MoTaV$_8$ (C2/m, no. 12) was studied in MACE-MPA-0 (machine-learned potential), where its formation energy from the elements equals -0.01 eV/atom.

Within optB86b-vdW, an isolated sheet of AsSbTe$_3$ (C2/m, no. 12) (1 monolayer) (remark: doubtful: it includes the strain energy of another functional's geometry) is found to have a formation energy from the elements of 0.09 eV/atom.

CdF$_8$H$_4$Sr (F222, no. 22) was studied in PBEsol, where its formation energy from the elements equals -2.30 eV/atom.

Within r2SCAN+SOC, InLaPdPt (P6$_3$mc, no. 186) is found to have a formation energy from the elements of -0.94 eV/atom.

Hf2Ni4ZnGa (P-3m1) was studied in r2SCAN+rVV10, where its formation energy from the elements equals -0.52 eV/atom.

scheelite-type GeO$_4$U was studied in r2SCAN (remark: doubtful: it includes the strain energy of another functional's geometry), where its formation energy from the elements equals -2.77 eV/atom.

Within r2SCAN+rVV10, Ta3Co4Ge2Si2 (Immm) (remark: doubtful: it includes the strain energy of another functional's geometry) is found to have a formation energy from the elements of -0.44 eV/atom.

AgPdZr (I4mm, no. 107) was studied in r2SCAN+SOC (remark: doubtful: it includes the strain energy of another functional's geometry), where its formation energy from the elements equals -0.48 eV/atom.

ordered Hf$_{0.25}$Zr$_{0.75}$Si$_2$ (Cm, no. 8) was studied in PET-OMAD-S (machine-learned potential), where its formation energy from the elements equals -0.74 eV/atom.

Within PBEsol, CaLa$_2$Pd$_2$ (P4/mbm, no. 127) is found to have a formation energy from the elements of -0.62 eV/atom.

Within r2SCAN, TiTa2Mo (Immm) is found to have a formation energy from the elements of -0.07 eV/atom.

ordered LaCuAs$_{0.25}$P$_{0.75}$ (Imm2, no. 44) was studied in PBEsol, where its formation energy from the elements equals -1.02 eV/atom.

TaSi7C8 (R3m) was studied in BEEF-vdW (remark: doubtful: it includes the strain energy of another functional's geometry), where its formation energy from the elements equals -0.18 eV/atom.

Within PBEsol, AuCu$_2$Lu$_4$Pd (Pm, no. 6) is found to have a formation energy from the elements of -0.57 eV/atom.

Within PET-OMat-S (machine-learned potential), ordered Si$_{2.5}$Ge$_{0.5}$C$_2$ (Imm2, no. 44) is found to have a formation energy from the elements of 0.00 eV/atom.

AlSiCN (P3m1) was studied in HSE06, where its formation energy from the elements equals -0.87 eV/atom.

Within PBEsol, Nb$_2$O$_3$ (R-3, no. 148) is found to have a formation energy from the elements of -2.49 eV/atom.

BiK$_4$Rb$_2$Sb (P-6m2, no. 187) was studied in AM05 (remark: doubtful: it includes the strain energy of another functional's geometry), where its formation energy from the elements equals -0.33 eV/atom.

Within r2SCAN+rVV10, Hf4Se5Te3 (Pm) (remark: doubtful: it includes the strain energy of another functional's geometry) is found to have a formation energy from the elements of -1.33 eV/atom.

Al$_5$NbRh$_4$ (P4/mmm, no. 123) was studied in PBEsol, where its formation energy from the elements equals -0.93 eV/atom.

Mo$_2$NbTa$_2$VW$_2$ (Cmcm, no. 63) was studied in TM (remark: doubtful: it includes the strain energy of another functional's geometry), where its formation energy from the elements equals -0.09 eV/atom.

Ag$_4$Au$_4$Pd (I4/mmm, no. 139) was studied in MS0 (remark: doubtful: it includes the strain energy of another functional's geometry), where its formation energy from the elements equals -0.08 eV/atom.

Within rVV10, an isolated sheet of HfNbS$_2$Te$_2$ (P2/m, no. 10) (1 monolayer) is found to have a formation energy from the elements of -0.87 eV/atom.

ordered TaMo$_{0.25}$W$_{0.75}$N (I4mm, no. 107) was studied in PBEsol, where its formation energy from the elements equals -0.87 eV/atom.